compound  system  theory  remark  result
Cl* on β-Si3N4(10-10) covered with 4.5 NH2 and 4.5 NH per nm²  coverage 0.76 per nm²  r²SCAN+rVV10  -  energy cost of deforming the surface to its adsorbed geometry 0.59 eV; adsorbate-surface interaction energy relative to the deformed fragments -2.34 eV; nonlocal dispersion contribution to the adsorption energy -0.13 eV; ΔZPVE upon adsorption 0.02 eV; ω_max of the adsorbate (harmonic) 157 cm-1
dicobalt hexacarbonyl tert-butylacetylene adsorbed on Ru(0001), with a full layer of H in fcc hollows  coverage 0.63 per nm², intact  r²SCAN+rVV10  -  energy cost of deforming the surface to its adsorbed geometry 0.01 eV; adsorbate contribution to the deformation energy 0.01 eV; adsorbate-surface interaction energy relative to the deformed fragments -0.91 eV; nonlocal dispersion contribution to the adsorption energy -0.79 eV
Zr(NMe2)4 adsorbed on bare Mo(110)  coverage 0.89 per nm², intact  r²SCAN+rVV10  -  energy cost of deforming the surface to its adsorbed geometry 0.41 eV; adsorbate contribution to the deformation energy 1.38 eV; adsorbate-surface interaction energy relative to the deformed fragments -5.62 eV; nonlocal dispersion contribution to the adsorption energy -1.36 eV
NMe3 adsorbed on bare TiN(100)  coverage 0.86 per nm², intact  r²SCAN+rVV10  -  energy cost of deforming the surface to its adsorbed geometry 0.09 eV; adsorbate contribution to the deformation energy 0.03 eV; adsorbate-surface interaction energy relative to the deformed fragments -1.24 eV; nonlocal dispersion contribution to the adsorption energy -0.41 eV
pyrrole adsorbed on bare α-MoO3(010)  coverage 0.77 per nm², intact  r²SCAN+rVV10  the gap nearly closes, so it's sensitive to the cell and method  energy cost of deforming the surface to its adsorbed geometry 0.03 eV; adsorbate contribution to the deformation energy 0.03 eV; adsorbate-surface interaction energy relative to the deformed fragments -0.56 eV; nonlocal dispersion contribution to the adsorption energy -0.21 eV
HCl adsorbed on bare 4H-SiC(11-20)  coverage 0.93 per nm², intact  r²SCAN+rVV10  at best metastable, as a reacted form is lower in r2SCAN+rVV10  energy cost of deforming the surface to its adsorbed geometry 0.05 eV; adsorbate contribution to the deformation energy 0.00 eV; adsorbate-surface interaction energy relative to the deformed fragments -0.56 eV; nonlocal dispersion contribution to the adsorption energy -0.16 eV; ΔZPVE upon adsorption 0.05 eV; ω_max of the adsorbate (harmonic) 2817 cm-1
MeOH adsorbed on amorphous SiO2 with 2.1 OSiMe3 and 2.1 OH per nm²  coverage 0.69 per nm², intact  r²SCAN+rVV10  distant slab atoms move, so it may depend on the cell's size; one small patch, and a learned potential made the glass; the surface is metastable, as it has a lower form  energy cost of deforming the surface to its adsorbed geometry 0.20 eV; adsorbate contribution to the deformation energy 0.01 eV; adsorbate-surface interaction energy relative to the deformed fragments -0.96 eV; nonlocal dispersion contribution to the adsorption energy -0.19 eV; ΔZPVE upon adsorption 0.07 eV; ω_max of the adsorbate (harmonic) 3575 cm-1
AlMe2Cl adsorbed on graphite(0001)  coverage 0.77 per nm², intact  r²SCAN+rVV10  -  energy cost of deforming the surface to its adsorbed geometry 0.01 eV; adsorbate contribution to the deformation energy 0.04 eV; adsorbate-surface interaction energy relative to the deformed fragments -0.61 eV; nonlocal dispersion contribution to the adsorption energy -0.36 eV
Zr(NEtMe)4 adsorbed on bare monoclinic ZrO2(-111)  coverage 0.75 per nm², intact  r²SCAN+rVV10  -  energy cost of deforming the surface to its adsorbed geometry 1.36 eV; adsorbate contribution to the deformation energy 2.60 eV; adsorbate-surface interaction energy relative to the deformed fragments -7.53 eV; nonlocal dispersion contribution to the adsorption energy -1.31 eV
Si(100)-(2×1) with one OH and one H on each dimer (OH all on the same side of the row) and adsorbed HCOOH  coverage 0.85 per nm², intact  r²SCAN+rVV10  at best metastable, as a reacted form is lower in r2SCAN+rVV10  energy cost of deforming the surface to its adsorbed geometry 0.15 eV; adsorbate contribution to the deformation energy 0.07 eV; adsorbate-surface interaction energy relative to the deformed fragments -0.95 eV; nonlocal dispersion contribution to the adsorption energy -0.17 eV; ΔZPVE upon adsorption 0.04 eV; ω_max of the adsorbate (harmonic) 3042 cm-1
SiMe3(NMe2) adsorbed on hydroxylated monoclinic HfO2(-111), with 2.3 terminal OH, 2.3 bridging OH and 2.3 H2O per nm²  coverage 0.76 per nm², intact  r²SCAN+rVV10  -  energy cost of deforming the surface to its adsorbed geometry 0.35 eV; adsorbate contribution to the deformation energy 0.07 eV; adsorbate-surface interaction energy relative to the deformed fragments -1.26 eV; nonlocal dispersion contribution to the adsorption energy -0.51 eV
clean GaP(110) with adsorbed H2S  coverage 0.80 per nm², intact  r²SCAN+rVV10  -  energy cost of deforming the surface to its adsorbed geometry 0.18 eV; adsorbate contribution to the deformation energy 0.03 eV; adsorbate-surface interaction energy relative to the deformed fragments -1.16 eV; nonlocal dispersion contribution to the adsorption energy -0.17 eV; ΔZPVE upon adsorption 0.06 eV; ω_max of the adsorbate (harmonic) 2276 cm-1
H2O on amorphous Al2O3 bearing 7.2 nm⁻² F  coverage 0.90 per nm², intact  r²SCAN+rVV10  one small patch, and a learned potential made the glass; the surface is metastable, as it has a lower form; a bond of the surface opens  energy cost of deforming the surface to its adsorbed geometry 0.65 eV; adsorbate contribution to the deformation energy 0.02 eV; adsorbate-surface interaction energy relative to the deformed fragments -2.06 eV; nonlocal dispersion contribution to the adsorption energy -0.09 eV; ΔZPVE upon adsorption 0.13 eV; ω_max of the adsorbate (harmonic) 3807 cm-1
SiMe3Cl adsorbed on Si0.5Ge0.5(100), with OH on each dimer's Si and H on its Ge, on alternate sides of the row  coverage 0.82 per nm², intact  r²SCAN+rVV10  one random arrangement of the alloy  energy cost of deforming the surface to its adsorbed geometry 0.11 eV; adsorbate contribution to the deformation energy 0.03 eV; adsorbate-surface interaction energy relative to the deformed fragments -0.67 eV; nonlocal dispersion contribution to the adsorption energy -0.27 eV
EtOH adsorbed on a free monolayer of WSe2  coverage 0.66 per nm², intact  r²SCAN+rVV10  -  energy cost of deforming the surface to its adsorbed geometry 0.00 eV; adsorbate contribution to the deformation energy 0.00 eV; adsorbate-surface interaction energy relative to the deformed fragments -0.29 eV; nonlocal dispersion contribution to the adsorption energy -0.19 eV
Zr(NEtMe)4 adsorbed on bare β-Ga2O3(010)  coverage 0.49 per nm², intact  r²SCAN+rVV10  partly dissociated, with a bond stretched by over 18%; the surface is metastable, as it has a lower form; a bond of the surface opens  energy cost of deforming the surface to its adsorbed geometry 2.81 eV; adsorbate contribution to the deformation energy 4.62 eV; adsorbate-surface interaction energy relative to the deformed fragments -13.29 eV; nonlocal dispersion contribution to the adsorption energy -1.27 eV